Simulation summary

Y2ScGa2 (space group P4/mbm, No. 127), neutral vacant Ga site (Va_Ga), 30-site supercell / r2SCAN+SOC / density of electronic states g(E) within roughly 0.4 eV on either side of the Fermi level: 0.810 states/eV per atom
TiIrSi (space group Pnma, No. 62), Hf-on-Ti substitution (Hf_Ti), with 12.5% hafnium / r2SCAN meta-GGA / density of electronic states g(E) within roughly 0.4 eV on either side of the Fermi level: 0.588 states/eV per atom
La2Cu2Ga (space group C2/m), Au substituting for Cu, 1 in 14 / r2SCAN meta-GGA / density of electronic states g(E) within roughly 0.4 eV on either side of the Fermi level: 0.799 states/eV per atom
Y2Fe3Al (space group R-3m, No. 166), Zr-on-Y substitution (Zr_Y), 1 out of 8 / HSE06 hybrid DFT / density of electronic states g(E) within roughly 0.4 eV on either side of the Fermi level: 0.559 states/eV per atom / spin polarisation in the vicinity of the Fermi level: -15.03 % / net spin magnetization integrated over the cell: 24.19 μB / maximum local spin moment: 2.850 μB
K2RuOsO2Cl8 (space group P-1, No. 2) / r2SCAN+D3(BJ) / density of electronic states g(E) within roughly 0.4 eV on either side of the Fermi level: 0.398 states/eV per atom / spin polarisation in the vicinity of the Fermi level: -47.12 % / maximum local spin moment: 1.428 μB / excess enthalpy over a mechanical mixture of C2/m KOsOCl4 and C2/m KRuOCl4: -25.80 meV/atom
Zr4RuPd (space group P4/mmm, No. 123) / GAM / density of electronic states g(E) within roughly 0.4 eV on either side of the Fermi level: 0.906 states/eV per atom
Ca3CuN2O (space group P4/mmm, No. 123) / r2SCAN+rVV10 / density of electronic states g(E) within roughly 0.4 eV on either side of the Fermi level: 0.446 states/eV per atom
Ge4Si11C (space group Cm, No. 8), neutral H interstitial defect (H_i), 32-site supercell / r2SCAN meta-GGA / density of electronic states g(E) within roughly 0.4 eV on either side of the Fermi level: 0.077 states/eV per atom
Ti3VSi2Ge2 (space group Pmmm, No. 47) / mBEEF / density of electronic states g(E) within roughly 0.4 eV on either side of the Fermi level: 0.569 states/eV per atom
Sr8BiSb5 (space group I-4), neutral Sb vacancy (site 2 of 2), 28-atom cell / vdW-DF3-opt1 / density of electronic states g(E) within roughly 0.4 eV on either side of the Fermi level: 0.471 states/eV per atom
bcc Fe, Mg on a lattice site (Mg_Fe), 1 out of 32 / r2SCAN meta-GGA / density of electronic states g(E) within roughly 0.4 eV on either side of the Fermi level: 0.731 states/eV per atom / spin polarisation in the vicinity of the Fermi level: -61.66 % / net spin magnetization integrated over the cell: 81.7 μB / maximum local spin moment: 2.801 μB
SrCu (space group P6_3/mmc, No. 194), Pt-on-Cu substitution (Pt_Cu) (site 2 of 2), 1 out of 16 / mBEEF / density of electronic states g(E) within roughly 0.4 eV on either side of the Fermi level: 0.551 states/eV per atom